First-principles data

TPSS run on ordered Ga0.6Al0.4P (space group Cm, #8) (remark: doubtful) finished: conduction-band effective mass = 0.35 mₑ
PBEsol run on ScNaSTe (space group R3m, #160) finished: conduction-band effective mass = 0.61 mₑ
PBE+D3(BJ) run on Ti2CO2 (space group I-4m2, #119), nanosheet, thickness 1 layer finished: conduction-band effective mass = 0.49 mₑ
r2SCAN+D3(BJ) run on Ga3P3H2 (space group R3m, #160) finished: conduction-band effective mass = 0.21 mₑ